## orthorhombic Al₉Ni₃Y₂ (Cmcm)
r2SCAN results
average interband ε₂ between 800 and 2500 nm: 29

## BaIrAuGa2 (P4/mmm)
r2SCAN results
average interband ε₂ between 800 and 2500 nm: 2.6

## hexagonal Pd₅Sb₂ (P6₃cm)
r2SCAN results
average interband ε₂ between 800 and 2500 nm: 51

## Sr4Pt3Au (Pmm2)
r2SCAN results
average interband ε₂ between 800 and 2500 nm: 11

## tetragonal Sn₂ZnLu (P4/nmm)
r2SCAN results
average interband ε₂ between 800 and 2500 nm: 29

## orthorhombic CuYSrSi₃ (Fmmm)
r2SCAN results
average interband ε₂ between 800 and 2500 nm: 13

## CaLaCuGe3 (Fmmm)
r2SCAN results
average interband ε₂ between 800 and 2500 nm: 17

## orthorhombic NiCr₃V₄ (Pmmm)
r2SCAN results
average interband ε₂ between 800 and 2500 nm: 32

## orthorhombic GaCu₅Pd₆ (Cmmm)
r2SCAN results
average interband ε₂ between 800 and 2500 nm: 29

## hexagonal Ru₃Sc₃SiSb₂ (P-62m)
r2SCAN results
average interband ε₂ between 800 and 2500 nm: 14

## Zr3Bi (P4/mmm)
r2SCAN results
average interband ε₂ between 800 and 2500 nm: 38

## monoclinic Bi₂Pd₈Te (C2/m)
r2SCAN results
average interband ε₂ between 800 and 2500 nm: 38

## Hf4C2Se (R-3m)
r2SCAN results
average interband ε₂ between 800 and 2500 nm: 22

## ScPt5Sb (P4/mmm)
r2SCAN results
average interband ε₂ between 800 and 2500 nm: 34

## monoclinic InCu₂Pd₆ (C2/m)
r2SCAN results
average interband ε₂ between 800 and 2500 nm: 54

## hexagonal Sc₄C₂BiS (P-6m2)
r2SCAN results
average interband ε₂ between 800 and 2500 nm: 16